DFT results

MnAl2Ge (manganese aluminum germanide) (space group Cmcm, No. 63), (001) face, 3.9 Å slab by LDA (remark: doubtful: it includes the strain energy of another functional's geometry) → γ_surf 1.86 J/m2
intermetallic Ti4Nb3 (110) (space group I4/mmm, No. 139), 11.5 Å slab by MACE-MPA-0 (machine-learned potential) → γ_surf 1.81 J/m2
YbTl3 (space group Pm-3m), (111) surface, 5.4 Å film by r²SCAN → γ_surf 0.47 J/m2
Sb3Te2Se2 (001) (space group C2/m, No. 12), 14.3 Å slab by r2SCAN+D3(BJ)-ATM (remark: doubtful: it includes the strain energy of another functional's geometry) → γ_surf 0.24 J/m2
La4Zn3Ga (space group R-3m), (11-20) surface, 13.1 Å film by GGA-PBEsol (remark: doubtful: the cell's symmetry or starting geometry may have kept it from a lower structure) → γ_surf 0.91 J/m2
PbHg4Se5 (lead mercury selenide) (space group Imm2, No. 44), (100) face, 4.4 Å slab by GGA-PBEsol → γ_surf 0.16 J/m2
Cd2Hg3S2Te3 (11-20) (space group R3m, No. 160), 4.4 Å slab by HSE06 (remark: doubtful: it includes the strain energy of another functional's geometry) → γ_surf 0.10 J/m2
Al4P2AsSb (space group P3m1), (11-20) surface, 8.0 Å film by r²SCAN → γ_surf 0.67 J/m2
Ni3Cu4 (space group C2/m), (001) surface, 10.4 Å film by PET-OMat-S (machine-learned potential) → γ_surf 1.96 J/m2
intermetallic TiV5 (110) (space group C2/m, No. 12), 7.3 Å slab by HSE06 (remark: doubtful: it includes the strain energy of another functional's geometry) → γ_surf 2.42 J/m2
intermetallic WPd12 (001) (space group Im-3, No. 204), 11.0 Å slab by HSEsol (remark: doubtful: it includes the strain energy of another functional's geometry) → γ_surf 1.90 J/m2
CaHgBr2 (space group R-3m), (11-20) surface, 18.7 Å film by GGA-PBEsol (remark: doubtful: the cells may differ in a second way, such as a distortion that only some of them made, so their differences needn't come from the stated change) → γ_surf 0.21 J/m2
LaZnSi (lanthanum zinc silicide) (space group P-6m2, No. 187), (11-20) face, 23.0 Å slab by AM05 (remark: doubtful: it includes the strain energy of another functional's geometry) → γ_surf 1.49 J/m2
intermetallic MgLaY (100) (space group I4mm, No. 107), 7.5 Å slab by GGA-PBEsol → γ_surf 0.94 J/m2
Ru3B (ruthenium boride) (space group Cmcm, No. 63), (110) face, 5.3 Å slab by r2SCAN+D3(BJ)-ATM+SOC (remark: doubtful: it includes the strain energy of another functional's geometry) → γ_surf 3.74 J/m2
intermetallic CrNi4 (110) (space group I4/m, No. 87), 11.7 Å slab by MACE-MPA-0 (machine-learned potential) → γ_surf 2.93 J/m2
Hf2Pt2InSb (space group I-42d), (110) surface, 6.7 Å film by r²SCAN → γ_surf 1.85 J/m2
Cd5S2Se3 (100) (space group C2, No. 5), 18.9 Å slab by GGA-PBEsol → γ_surf 0.70 J/m2
Cd3Zn2S2Te3 (11-20) (space group R3m, No. 160), 6.4 Å slab by r2SCAN+D3(BJ)+SOC (remark: doubtful: it includes the strain energy of another functional's geometry) → γ_surf 0.37 J/m2
intermetallic Au2Cu3InSn6 (11-20) (space group R-3, No. 148), 11.2 Å slab by r²SCAN → γ_surf 0.59 J/m2
HfTaSi (hafnium tantalum silicide) (space group I4/mmm, No. 139), (001) face, 7.2 Å slab by GGA-PBEsol → γ_surf 2.07 J/m2
LaZnPO (100) (space group P4/nmm, No. 129), 8.0 Å slab by MACE-MPA-0 (machine-learned potential) → γ_surf 0.87 J/m2
InBiTe2 (space group R-3m), (11-20) surface, 4.5 Å film by vdW-DF-cx (remark: doubtful: it includes the strain energy of another functional's geometry) → γ_surf 0.40 J/m2
LaYFe2CGe2 (010) (space group Cm, No. 8), 6.0 Å slab by PET-OMat-S (machine-learned potential) → γ_surf 1.59 J/m2